formula, symmetry, theory, remark, formation energy [eV atom⁻¹], measured
Li2MgThTe4, #10, r2SCAN, -, -1.22, -
HfCu4Au, #216, HSE06, -, -0.26, -
W2O2I7Br, #1, r2SCAN, doubtful: it includes the strain energy of another functional's geometry, -0.84, -
SrPtZn2Si, I4mm, HSE06, doubtful: it includes the strain energy of another functional's geometry, -0.59, -
MgCd2Zn2Se5, #119, LDA, -, -0.70, -
Cd5HgS5Se, #156, LDA, -, -0.58, -
AuAlS2, #166, LDA, doubtful: it includes the strain energy of another functional's geometry, -0.82, -
Pd6Ag2B, #225, r2SCAN, -, -0.20, -
Sc2GaC, #160, HSE06, -, -0.64, -
D019 WIr3, P63/mmc, PBEsol, -, -0.36, -
Ni4TeS3, Pm, optB86b-vdW, doubtful: it includes the strain energy of another functional's geometry, -0.38, -
Li2TlAsS4, I-42m, PBEsol, -, -0.65, -
InGaB2Sb4, #38, r2SCAN, -, 0.27, -
Sr2GaNbO6, #225, vdW-DF2, -, -3.03, -
NaAu3ZrSe4, #215, PET-OMat-S+D3(BJ) (machine-learned potential), -, -0.54, -
CsRbNa2Ti2O6, Amm2, LDA, doubtful: it includes the strain energy of another functional's geometry, -2.75, -
Nb2V2CN3, P2/m, r2SCAN, -, -1.05, -
Ca2CuAuZn4Sn2, #38, PBEsol, -, -0.34, -
Ag2Cu2TiS4, #121, vdW-DF-C09, doubtful: it includes the strain energy of another functional's geometry, -0.60, -
Cs2AlH5, #123, PBEsol+D3(BJ), -, -0.32, -
Na2In3Cl5, #12, mBEEF, doubtful: it includes the strain energy of another functional's geometry, -1.34, -
SrCaNH, #160, TPSS, -, -0.75, -
V4N3, I4/mmm, PBEsol, -, -1.17, -
ZnGaAl, F-43m, r2SCAN+rVV10, -, 0.05, -
W3MoC4, Cmm2, rVV10, -, -0.13, -
Ti2NAs, #160, HSE06, -, -1.37, -
Sc2Hf2BiSb, #107, PBEsol, -, -0.58, -
V2Mn3Si, #166, r2SCAN+rVV10, doubtful, -0.22, -
Co2GaBiO6, #146, PBEsol, not the ground state, -1.19, -
beta-V2O5, -, HSE06+D3(BJ), -, -2.24, "V2O5 (Pmmn): formation enthalpy = -1558 kJ/mol, or -2.3064 eV/atom (298 K)"
SrPt3Zn2, #191, PBEsol, -, -0.72, -
ScGaAl2N4, #65, r2SCAN, -, -1.25, -